* AlGa2Sb3 (P3m1, No. 156): DFT-PBE calculated ε(lowest unoccupied) − ε(highest occupied) 0.059 eV
* FeMnSe2 (P-3m1, No. 164): PET-OMat-S (machine-learned potential) volume 16 Å3/atom
* ZrN (P63/mmc, No. 194): rSCAN electronic density of states near the Fermi level (within about 0.4 eV) 0.259 states/eV per atom
* wurtzite AlN (P63mc, No. 186), neutral interstitial nitrogen, Al-rich limit, 48-atom supercell: DFT-r2SCAN ΔEf 8.2 eV